Computed values

r2SCAN+rVV10 gives the band of the rock of BH2 bonded to two Ge (mixed with the twist of BH2 bonded to two Ge; one mode per cell) at the reacting site after the step B2H6(g) → BH3* + BH3(g) (at two bonded surface atoms (bare Ge and bare Ge)) on Ge(110) with adsorbed H covering the rest of the surface (lateral cell size 1.4 nm²) (remark: the product may have lower forms) a vibrational frequency in the harmonic approximation of 619 cm-1 and a harmonic wavenumber with deuterium substituted for hydrogen of 466 cm-1.
LAK on r2SCAN geometries predicts that a Ga atom (bonded to 4 O; 3.23 Å from the defect) at interstitial H (charge -1; as H on metal; nearest metals Ga at 1.6 Å, Ga at 2.5 Å, Zn at 2.6 Å, Ga at 2.9 Å and Ga at 3.1 Å) in amorphous gallium-zinc oxide (2:1 Ga:Zn) (remark: such values missed their lab check; a learned potential made the glass; usually not the lowest form at this charge) has a ⁷¹Ga quadrupole coupling constant (C_Q) of 10.7 MHz.
PBEsol on rescaled r2SCAN geometries predicts that an extra Cl atom in amorphous TaC (mean over cells, without zero-point energy) (remark: not checked against measurements; a site's energy may be too low, if the glass itself settled; a most stable site has a host atom moved to another place, and a lower one may have been missed; an unconverged hop may be higher; leaves out a cell with no converged saddle; for H in metallic glasses such barriers are mostly above the measured ones; a learned potential made the glass) has a diffusion barrier of 4.11 eV.
HSE06 on r2SCAN geometries gives a Ga atom (bonded to 4 O; 3.60 Å from the defect) at interstitial H (charge -1; as H on metal; nearest metals In at 1.9 Å, In at 2.0 Å, Zn at 2.5 Å, In at 3.0 Å and In at 3.6 Å) in a-InGaZnO (In:Ga:Zn = 10:1:1) (remark: such values missed their lab check; a learned potential made the glass; usually not the lowest form at this charge) a ⁷¹Ga quadrupole coupling constant (C_Q) of -19.6 MHz.
RPBE on rescaled r2SCAN geometries gives the Cu-H pair (Cu on Ru's site and interstitial H) in Ru (P63/mmc, No. 194) (3.56 Å pair in a 96-site cell, 2 host atoms common to both first shells, H–Ru coordination number 6) (remark: not checked against measurements) a binding energy (positive for attraction) of -0.003 eV.
DFT-PBEsol predicts that NiSi2 (Fm-3m, No. 225) (fluorite structure) has a unit-cell parameter a of 5.393 Å. In the lab, NiSi2 (Fm-3m) shows a = 5.39 Å (fluorite).
rev-vdW-DF2//r2SCAN+rVV10 predicts that the etch step *AlF + *O + HF(g) + HF(g) → *AlF-F + *O-H + HF(g), where F is shared with Al (HF splitting its H-F bond over AlF and O, with a second HF as the proton's relay) on fluorinated α-Al2O3(1-102) slab with a terminal F density of 8.2 nm⁻² and a bridging F density of 8.2 nm⁻² (at a site with one Al that starts bonded to O at 1.83, O at 1.85, O at 1.88, O at 1.94, O at 2.00 and F at 1.93 Å, 1.22 nm² cell) (remark: not checked against measurements; a barrierless path may exist; a higher saddle may lie on the way; other bonds change too; the barrier may be largely the molecule's release from another site; the product isn't quite the equation's; the saddle covers only a later part of the step; the saddle covers only part of the step; the surface is metastable, as it has a lower form) has a ΔE‡_rev (adsorbed products → TS) of 2.27 eV.
HSE06 ΔSCF on r2SCAN+rVV10 geometries gives a C atom (in C4F4; bonded to 2 F and C, and to O of the surface) of reacted hexafluorobutadiene (split into C4F4 (on Hf and O) and 2 × F (on Hf)) on clean monoclinic HfO2(001) slab (surface concentration Γ = 0.95 nm⁻²) (remark: not checked against measurements; the surface is metastable, as it has a lower form; other products may be lower; less sure, as electrons probably drifted into a level that the hole pulls down) a ΔBE(C 1s) vs. C bonded to 2 F and C in C4F6(g) of 0.65 eV.
harmonic transition-state theory on optB88-vdW//rev-vdW-DF2 predicts that the reaction Ir(C2H4)2(Cp)* → Ir(C2H4)(Cp)* + C2H4* on Ir(211) precovered with 7.7 CO per nm² (simulation cell of 1.82 nm² in the surface plane) (remark: the same calculation in rev-vdW-DF2 missed its lab check on clean surfaces' barriers; any barrier to entering the layer is left out; may be too fast, as any rise to the separated fragments isn't counted) has a log10 of the reactive uptake coefficient at 300 °C, excluding site blocking by the layer of 0.0.
B3LYP-D4/C-PCM with no outer waters gives the aqueous species Pb(C2H5O7P2)(H2O)3⁻ (roughly square pyramidal, singlet, ligand bound by 2 phosphoryl O, protonated at alcohol O and phosphoryl O; ligand, in any protonation state: 1-hydroxyethane-1,1-diphosphonate) a d_min(Pb–Ophosphoryl) of 2.385 Å, a longest bond length from Pb to the ligand's phosphoryl O of 2.406 Å, a shortest lead–water bond length of 2.653 Å and a d_max(Pb–OH2) of 2.914 Å.
HSE06 on r2SCAN geometries predicts that an O atom (bonded to 1 In and 3 Zn; to 1 In and 2 Zn without the defect; 3.52 Å from the defect) at interstitial H (charge -1; as a hydroxyl; nearest metals Zn at 2.2 Å, Zn at 2.4 Å, Zn at 2.5 Å, Zn at 2.5 Å and Zn at 2.6 Å) in amorphous indium-zinc oxide (1:3 In:Zn) (remark: such values missed their lab check; a learned potential made the glass; it may ionize in a larger cell; metals trap two of the electrons, and in HSE06 such forms are almost never as stable as charge +1) has a ¹⁷O quadrupolar coupling constant C_Q of -2.61 MHz.
RPBE//r2SCAN+rVV10 predicts that the reaction 2 N(surface) + 3 H2O(g) → 3 O(surface) + 2 NH3(g) on rearranged β-Si3N4(0001) surface, initially clean, in which 3 O take the place of 2 N at 5.3 locations per nm² (lateral cell area of 1.50 nm²) (remark: not checked against measurements; a rebuilt layer, which a real surface needn't reach; its edge-sharing tetrahedra may be unusually reactive; the slab may be too thin) has a mean energy change of the reaction on going from 4.0 nm⁻² to this coverage of -3.25 eV.
PBEsol ΔSCF on HSE06 geometries gives a Hf atom (bonded to 8 O at 2.04 to 2.34 Å; 3.2 Å from the defect's centre; 2.0 Å into the amorphous HfO2 from the interface) at interstitial O (charge 0; 3.4 Å into the amorphous HfO2 from the interface) in a stack of amorphous HfO2 on amorphous SiO2 (remark: atoms' shifts narrowly missed their lab check; one small model of the interface; the frozen core made Hf's shifts 21% too large in test molecules) a Hf 4f CLS vs. the same atom with the defect absent of -0.10 eV, an initial-state contribution to the Hf 4f core-level shift relative to the same atom without the defect of -0.08 eV and a screening part of the defect-induced Hf 4f core-level shift (same atom, with vs. without the defect) of -0.02 eV.
DFT-PBEsol predicts that Ru on the Si site at the (103)[010] symmetric tilt grain boundary in C11b WSi2 (one segregated atom for every 1.00 nm² of boundary) (remark: not checked against measurements; the solute relaxes over 1 Å off that site) has a solute binding energy at the most stable site relative to a substitutional site in bulk WSi2, negative if bound of -1.78 eV.
rev-vdW-DF2//r2SCAN+rVV10 gives the reaction O-AlMe2* + glycol → O-AlMe(OCH2CH2OH)* + CH4 (co-reactant's ligand exchange; following O-H* + AlMe3 → O-AlMe2* + CH4; the grafted Al is bonded to one O and one OH of the surface) on (101)-oriented alpha-cristobalite SiO2 with a silanol number of 4.9 OH/nm2 (all single silanols) (periodic cell with a 1.63 nm² cross section) (remark: not checked against measurements; includes a rearrangement of the surface) a binding energy of the reactant to the surface (negative if bound) of -1.24 eV.
DFT-r2SCAN predicts that a free-standing 0.21 nm thick (110) film of OsSi (Pm-3m, No. 221) (1-atom-thick layer) (remark: magnetic here, unlike the bulk, perhaps spuriously) has an electronic density of states at the Fermi energy, N(EF) of 0.661 states/(eV atom).